DFT results

Task: estimate the r2SCAN result for Ni3Sn2Sb2 (space group C2/m).
Answer: density of states within about 0.2 eV of the Fermi level 0.368 states/eV per atom

Task: estimate the PBEsol result for a (10-11) slab of Ba2P (space group R-3m) (11.7 Å thick layer).
Answer: density of states within about 0.2 eV of the Fermi level 0.556 states/eV per atom

Q: What does PW91 give for cubic zirconium mononitride?
A: The density of states within about 0.2 eV of the Fermi level is 0.339 states/eV per atom and the mean Fermi velocity is 10.06 10⁵ m/s.

Q: What does PBEsol give for a (100) slab of HfTiSi2 (space group Pmn21) (7.4 Å thick layer)?
A: The density of states within about 0.2 eV of the Fermi level is 0.598 states/eV per atom.